Sr2CoO2Cl2 (space group No. 139)
functional: r2SCAN+U
specific heat capacity at constant volume c_V (T = 298 K): 0.465 kJ/(kg K)

YAlO3 perovskite
functional: r²SCAN
specific heat capacity at constant volume c_V (T = 298 K): 0.548 kJ/(kg K)